First-principles data

Crystal, Space group, Functional, Distance to the next valence band [eV]
LiErP4O12, C2/c, DFT (r2SCAN), 0.00
KCuO2, "Cmcm, No. 63", DFT (r2SCAN), 0.03
ZrW2O8, "Pmn21, No. 31", DFT (r2SCAN), 0.00
Rb2KScF6, "I4/m, No. 87", DFT (r2SCAN), 0.00
Zn2PdCl6, "C2/c, No. 15", r2SCAN+rVV10, 0.00
C27H26O5S, "P1, No. 1", r2SCAN+rVV10, 0.33
SrYBS4, "P21/m, No. 11", DFT (r2SCAN), 0.47
FrPH2, "Pmmn, No. 59", r2SCAN+rVV10, 0.00
CsGaI4, "I-4, No. 82", r2SCAN+rVV10, 0.05
LuOBr, "R-3m, No. 166", r2SCAN+rVV10, 0.00
Sr3BrCl5, "C2/m, No. 12", r2SCAN+rVV10, 0.03
ordered Cs0.25Rb0.75Br, "Pm-3m, No. 221", r2SCAN+rVV10, 0.00
BSF, P21/m, r2SCAN+rVV10, 0.18
CsNdCr2O8, "P2/c, No. 13", DFT (r2SCAN), 0.00
RbAg2NbCl8, "P-1, No. 2", r2SCAN+rVV10, 0.68
Rb2LiSbS4, "Fddd, No. 70", r2SCAN+rVV10, 0.04